{"formula": "Ga3B3N4P2", "sg": "P3m1", "xc": "LDA", "remark": "doubtful: it includes the strain energy of another functional's geometry", "formation energy from the elements [eV per atom]": -0.57}
{"formula": "hexagonal In3Sb2Te", "sg": "P63/mmc", "xc": "r2SCAN", "formation energy from the elements [eV per atom]": -0.17}
{"formula": "tetragonal LiAgCrO4", "sg": "I-4", "xc": "HSE06", "formation energy from the elements [eV per atom]": -1.40}
{"formula": "tetragonal Ir2CuZn5", "sg": "I4/mmm", "xc": "vdW-DF3-opt1", "remark": "doubtful: it includes the strain energy of another functional's geometry", "formation energy from the elements [eV per atom]": -0.20}
{"formula": "Pt6Zn3Al2Ga", "sg": "Cmmm", "xc": "HSE06", "formation energy from the elements [eV per atom]": -0.89}
{"formula": "tetragonal NbAg", "sg": "P4/nmm", "xc": "SCAN", "formation energy from the elements [eV per atom]": 0.23}
{"formula": "orthorhombic zinc sulfide (ZnS)", "sg": "Cmcm", "xc": "r2SCAN+rVV10", "formation energy from the elements [eV per atom]": -0.65, "experimental value": "ZnS (sphalerite, F-43m): formation enthalpy -205.98 kJ/mol (298.15 K)"}
{"formula": "orthorhombic WVS4", "sg": "Cmm2", "xc": "rev-vdW-DF2", "formation energy from the elements [eV per atom]": -0.99}
{"formula": "Ta5WMo4", "sg": "P4/mmm", "xc": "GAM", "formation energy from the elements [eV per atom]": -0.15}
{"formula": "CaTaNbCo3", "sg": "I4/mmm", "xc": "PET-OMat-S (machine-learned potential)", "formation energy from the elements [eV per atom]": -0.04}
{"formula": "MgP2O6", "sg": "P-31m", "xc": "PBEsol+D3(BJ)", "remark": "doubtful: it includes the strain energy of another functional's geometry", "formation energy from the elements [eV per atom]": -2.36}
{"formula": "rhombohedral Mg4Au3Pb", "sg": "R-3m", "xc": "PET-OMAD-S (machine-learned potential)", "formation energy from the elements [eV per atom]": -0.42}
{"formula": "cubic FePt2Ge", "sg": "Fm-3m", "xc": "SevenNet-0 (machine-learned potential)", "formation energy from the elements [eV per atom]": -0.21}
{"formula": "trigonal Cd3SiS2F6", "sg": "P-3m1", "xc": "MS0", "remark": "doubtful: it includes the strain energy of another functional's geometry", "formation energy from the elements [eV per atom]": -1.91}
{"formula": "orthorhombic W2TiMoS8", "sg": "Pmm2", "xc": "HSE06", "remark": "doubtful: it includes the strain energy of another functional's geometry", "formation energy from the elements [eV per atom]": -0.94}
{"formula": "monoclinic Au2Al2GeO6", "sg": "C2/m", "xc": "r2SCAN-L", "remark": "doubtful: it includes the strain energy of another functional's geometry", "formation energy from the elements [eV per atom]": -1.89}
{"formula": "rhombohedral HgBe4Se2Te3", "sg": "R3m", "xc": "PBEsol", "formation energy from the elements [eV per atom]": -0.34}
{"formula": "ζ-dimanganese nitride", "sg": "Pbcn", "xc": "OFR2", "remark": "doubtful: it includes the strain energy of another functional's geometry", "formation energy from the elements [eV per atom]": -0.43}
{"formula": "triclinic C6H14AuN4O12", "sg": "P-1", "xc": "vdW-DF-C09", "remark": "doubtful: it includes the strain energy of another functional's geometry", "formation energy from the elements [eV per atom]": -0.83}
{"formula": "monoclinic LaBi3Mo4N12", "sg": "C2", "xc": "vdW-DF3-opt2", "formation energy from the elements [eV per atom]": -0.27}
{"formula": "Ca2ScBiSn2O9", "sg": "Cmmm", "xc": "OFR2", "remark": "doubtful: it includes the strain energy of another functional's geometry", "formation energy from the elements [eV per atom]": -2.19}
{"formula": "orthorhombic BaSrHfS4", "sg": "Cmcm", "xc": "rev-vdW-DF2", "formation energy from the elements [eV per atom]": -2.11}
{"formula": "monoclinic ordered HfTe1.25S0.75", "sg": "Cm", "xc": "LDA", "remark": "doubtful: it includes the strain energy of another functional's geometry", "formation energy from the elements [eV per atom]": -1.11}
{"formula": "rhombohedral Lu4Sn3GeO14", "sg": "R-3m", "xc": "r2SCAN", "formation energy from the elements [eV per atom]": -2.84}